formula	space group	theory	enthalpy of formation [eV atom⁻¹]
Zr3Mo2Si3	P63/mcm	r2SCAN meta-GGA	-0.74